Computed values

## Ru(0001)-(2×2) with 0.25 ML of O in hcp sites, reacted SiH2Cl2 (split into ClHSi (on O and Ru), H (on Ru) and Cl (on Ru)), surface coverage 0.99 nm⁻²
r²SCAN on r²SCAN+rVV10 geometries results
remark: other products may be lower
work function with the adsorbate: 5.15 eV

## bare Mo(110), intact adsorbed Sn(NMe2)4, coverage 0.89 per nm²
r²SCAN on r²SCAN+rVV10 geometries results
remark: at best metastable, as a reacted form is lower
work function with the adsorbate: 3.67 eV